Simulation summary

Ti5Sc2B8C3 (space group P-3m1, no. 164) (partner: Cu(001), face: (1 1 0)) was studied in r²SCAN+rVV10, where its interfacial adhesion work W_adh with Cu(001) at the r²SCAN+rVV10 level equals 3.67 J/m^2. Ti6Sc5B10C6 (space group P3m1, no. 156) was studied in r²SCAN+rVV10, where its interfacial adhesion work W_adh with Cu(001) at the r²SCAN+rVV10 level equals 4.45 J/m^2.